| Compound | Space group | Functional | Result |
|---|---|---|---|
| Cs5Rb3Cl8 | R-3m | r2SCAN+rVV10 shifted to the HSE06 gap | RI (long-wavelength limit) 1.57; ε_inf 2.45; refractive index at 589 nm 1.58; long-wavelength birefringence 0.001; birefringence value (Δn) at λ = 589 nm 0.001; constringence 49 |
| Fr2Rh3Se4 | Fmmm | r2SCAN+rVV10 shifted to the HSE06 gap | RI (long-wavelength limit) 2.78; ε_inf 7.73; refractive index at 589 nm 3.51; long-wavelength birefringence 0.324; birefringence value (Δn) at λ = 589 nm 1.109; direct absorption onset at α = 1 μm⁻¹ 1.72 eV |